Computed values

With r2SCAN meta-GGA, we obtain for intermetallic MoCoGa8 (Pm-3m, cubic) a cell volume per atom of 18.0 A^3/atom.
With r2SCAN meta-GGA, we obtain for Mg(O2)2 (I41/a, tetragonal) (remark: the magnetic order is undecided) a magnetic moment of 0.00 μB per atom.
With r2SCAN meta-GGA, we obtain for ilmenite NaBiO3 (R-3) an average potential for lithium uptake down to 1.5 V of 2.04 V, a gravimetric Li capacity (1.5 V lower cut-off) of 574 mAh/g and a ΔV/V (Li half-cell, discharged to 1.5 V) of 79 %.
In experiments on Ba2YCu3O6 (P4/mmm), the density is 6.19 g/cm³ (tetragonal oxygen-defect perovskite, single crystal, X-ray density from cell, single-crystal X-ray diffraction). Calculations on tetragonal Ba2YCu3O6 with r2SCAN meta-GGA yield a D_calc of 6.13 g/cm³, an energy relative to competing phases of -14 meV per atom and a cohesive energy per atom of 5.21 eV per atom.
With DFT (PBE), we obtain for Ca5Ir3O12 (P-62m) a computed band gap of 0.00 eV.
With r2SCAN meta-GGA, we obtain for YbC6 (ytterbium carbide) (P63/mmc, hexagonal) a magnetic moment of 0.00 μB per atom.
With r2SCAN meta-GGA, we obtain for NpBC (Cmcm, orthorhombic) a magnetic moment of 0.00 μB per atom.
With r2SCAN meta-GGA, we obtain for BaAgSi (barium silver silicide) (P63/mmc, hexagonal) a G of 22 GPa and an E of 57 GPa.
With r2SCAN meta-GGA, we obtain for Hg7Ga11Ge7P25 (P1, triclinic) a computed band gap of 1.11 eV.
With an optimally tuned hybrid with spin-orbit coupling, we obtain for Ba2ThP2S (P-3m1) a computed band gap of 1.27 eV.
Calculations on Zr2Re3Ru (P63/mmc) with DFT (PBE) yield a G of 69.6 GPa and an E of 191 GPa.
With PBEsol+U+V (U and V by linear response), we obtain for AgFe3O6 (silver iron oxide) (C2/m, monoclinic) (element: Fe) a largest magnetic moment on any atom calculated with PBEsol+U+V of 3.89 μB.